Simulation summary

## hydrogen interstitial defect in a-In-Hf-O, In/Hf = 5/1
HSE06 (relaxed in HSE06) results
remark: a learned potential made the glass; probably too shallow; leaves out levels buried in the valence band
standard deviation over sites of the filled Kohn-Sham level of H (charge -1): 0.17 eV

## H_i defect in amorphous Al-Sn-Zn oxide, cation ratio Al:Sn:Zn = 1:2:4
HSE06 (relaxed in HSE06) results
remark: a learned potential made the glass; probably too shallow; leaves out levels buried in the valence band
standard deviation over sites of the filled Kohn-Sham level of H (charge -1): 0.30 eV